First-principles data

| Crystal | Case | Theory | Remark | Mean Al-Ti bond length at the interface with the substrate, added-atom bonds only [angstrom] | Mean Os-N bond length at the interface with the substrate, added-atom bonds only [angstrom] | Mean Os-Ti bond length at the interface with the substrate, added-atom bonds only [angstrom] |
|---|---|---|---|---|---|---|
| thin melt-quenched TiN liner on CsCl-type OsAl(110) | areal atomic density of layer 43 nm⁻², 2 samples averaged, 102 Å² periodic surface cell | r2SCAN | a learned potential made the layer; the bare face reconstructs in this cell | 2.71 | 2.12 | 2.87 |